r²SCAN+rVV10 run on ordered Fe3Al0.5Ga0.5Ge2 [Immm] finished: formation energy = -0.07 eV atom⁻¹
DFT-PBEsol run on Ga2Al4N5P [P3m1], +2.25% (11-20) biaxial strain finished: lowest zone-center optical phonon frequency (negative if imaginary) = 69.69 cm-1
PET-OMat-S (machine-learned potential) run on WRu3Al2 [P4/mmm], -2% (100) biaxial strain (remark: without LO-TO splitting) finished: ω_max(Γ) = 382 cm-1
mTASK run on LaZrSbO6 [P312] finished: directionally averaged hole effective mass (harmonic mean) = 1.781 mₑ
hybrid DFT (HSE06) run on K3VSe4 [I-43m], cell parameters taken from Tl3VSe4 finished: calculated lowest direct band-gap energy E_dir = 1.994 eV
DFT (LDA) run on BaCdH2O2At2 [Cm] finished: directionally averaged hole effective mass (harmonic mean) = 0.958 mₑ
DFT-PBEsol run on NaKTe [F-43m] finished: polycrystalline Poisson's ratio ν (Hill average) = 0.329, polycrystalline longitudinal sound velocity = 3.046 km s⁻¹, polycrystalline transverse sound velocity = 1.539 km s⁻¹, elastic-constant Debye temperature T_D = 152.3 K
DFT-PBEsol run on ScCuIn [P6_3/mmc] finished: volume per atom = 18.2 Å³/atom